Simulation summary

| formula | theory | remark | d$_{TS}$(F-Si), breaking bond [Å] | magnitude of the TS imaginary frequency with the slab atoms held fixed [cm^-1] | transition-state net Bader charge of the adsorbate [e] | E$_{ZPE}$(TS) − E$_{ZPE}$(IS) [eV] |
|---|---|---|---|---|---|---|
| the reaction SiClF* → SiCl* + F* on Si-terminated MnP-type RhSi(011) (axes b < a < c) | rev-vdW-DF2 | - | 2.20 | 112 | -0.11 | -0.03 |
| the reaction SiH2F2* → SiH2F* + F* on Mo(110) | rev-vdW-DF2 | it probably has a faster way to split | 2.37 | 192 | -1.05 | -0.03 |
| the reaction SiHF* → SiH* + F* on Si-terminated C54-TiSi2(111) | rev-vdW-DF2 | the surface itself rearranges | 2.15 | 172 | -0.64 | -0.03 |